{"formula": "amorphous In-Ga-O with In:Ga = 1:5", "case": "Ga atom (with a share of the trapped electrons; neighbours O at 1.86, 1.91 and 1.98 Å; nearest metal Ga at 2.38 Å; 5.47 Å from the defect) at interstitial H (charge -1; as a hydroxyl; nearest metals Ga at 2.6 Å, Ga at 2.6 Å, Ga at 2.8 Å, Ga at 2.8 Å and In at 3.0 Å)", "xc": "HSE06 ΔSCF on r2SCAN geometries", "remark": "not checked against measurements; a learned potential made the glass; the structure isn't a minimum in HSE06; metals trap two of the electrons, and in HSE06 such forms are almost never as stable as charge +1; includes a lasting rearrangement of the glass; without the cell's charged background, about 0.2 eV higher per unit of positive charge", "core-level Ga 2p binding-energy shift (relative to its element's mean in the defect-free film) [eV]": -0.26}
{"formula": "amorphous Ga-Zn-O with Ga:Zn = 5:1", "case": "Ga atom (with a share of the trapped electrons; neighbours O at 1.84, 1.89 and 1.92 Å; nearest metal Ga at 2.45 Å; 1.56 Å from the defect) at an O vacancy (charge 0; the missing O was bonded to 2 Ga and 1 Zn; nearest metals Ga at 1.6 Å, Ga at 1.6 Å, Zn at 2.3 Å, Ga at 2.9 Å and Ga at 3.2 Å)", "xc": "r2SCAN ΔSCF", "remark": "not checked against measurements; a learned potential made the glass", "core-level Ga 2p binding-energy shift (relative to its element's mean in the defect-free film) [eV]": -0.26}
{"formula": "amorphous Ga-Zn-O with Ga:Zn = 1:1", "case": "Ga atom (neighbours O at 1.85, 1.88, 1.92 and 2.19 Å; H at 1.61 Å; nearest metal Ga at 2.86 Å; 1.61 Å from the defect) at an O vacancy holding two H (charge 0; as two H on metals; the missing O was bonded to 2 Ga and 1 Zn; nearest metals Ga at 1.8 Å, Ga at 1.9 Å, Zn at 2.4 Å, Zn at 2.6 Å and Ga at 3.4 Å)", "xc": "LAK ΔSCF on r2SCAN geometries", "remark": "not checked against measurements; a learned potential made the glass; includes a lasting rearrangement of the glass", "core-level Ga 2p binding-energy shift (relative to its element's mean in the defect-free film) [eV]": 0.06}
{"formula": "amorphous Ga-Zn-O with Ga:Zn = 2:1", "case": "Ga atom (neighbours O at 1.81, 1.82, 1.84 and 1.86 Å; nearest metal Ga at 3.12 Å), quenched, defect-free, sample ID 8", "xc": "LAK ΔSCF on r2SCAN geometries", "remark": "not checked against measurements; a learned potential made the glass", "core-level Ga 2p binding-energy shift (relative to its element's mean in the defect-free film) [eV]": -0.03}
{"formula": "amorphous In-Ga-Zn oxide (In:Ga:Zn = 3:1:1)", "case": "Ga atom (with a share of the trapped electrons; neighbours O at 1.92, 1.94 and 2.04 Å; nearest metal In at 2.76 Å; 1.43 Å from the defect) at an O vacancy with one H 2.8 Å away (charge -1; as H on metal; the missing O was bonded to 3 In and 1 Ga; the metals nearest to the vacant site are Ga at 1.4 Å, In at 2.0 Å, In at 2.5 Å, In at 3.6 Å and Ga at 3.9 Å)", "xc": "LAK ΔSCF on r2SCAN geometries", "remark": "not checked against measurements; a learned potential made the glass; metals trap two of the electrons, and in HSE06 such forms are almost never as stable as charge +1; without the cell's charged background, about 0.2 eV higher per unit of positive charge", "core-level Ga 2p binding-energy shift (relative to its element's mean in the defect-free film) [eV]": -0.02}
{"formula": "amorphous In-Ga-O with In:Ga = 1:1", "case": "Ga atom (with a share of the trapped electrons; neighbours O at 1.90, 1.90 and 2.00 Å; nearest metal Ga at 2.55 Å; 1.46 Å from the defect) at an O vacancy (charge 0; the missing O was bonded to 1 In and 2 Ga; nearest metals Ga at 1.5 Å, Ga at 1.7 Å, In at 2.3 Å, In at 3.5 Å and In at 3.6 Å)", "xc": "r2SCAN ΔSCF", "remark": "not checked against measurements; a learned potential made the glass", "core-level Ga 2p binding-energy shift (relative to its element's mean in the defect-free film) [eV]": -0.60}
{"formula": "a-InGaZnO4 (low density, 5.24 g/cc)", "case": "Ga atom (with a share of the trapped electrons; neighbours O at 1.88, 1.90 and 1.91 Å; nearest metal Ga at 2.56 Å; 1.63 Å from the defect) at an O vacancy with one H 2.8 Å away (charge -1; as H on metal; the missing O was bonded to 2 Ga and 2 Zn; the metals nearest to the vacant site are Ga at 1.5 Å, Ga at 1.6 Å, Zn at 2.5 Å, Zn at 2.8 Å and Ga at 3.6 Å)", "xc": "HSE06 ΔSCF on r2SCAN geometries", "remark": "not checked against measurements; a learned potential made the glass; metals trap two of the electrons, and in HSE06 such forms are almost never as stable as charge +1; without the cell's charged background, about 0.2 eV higher per unit of positive charge", "core-level Ga 2p binding-energy shift (relative to its element's mean in the defect-free film) [eV]": -0.39}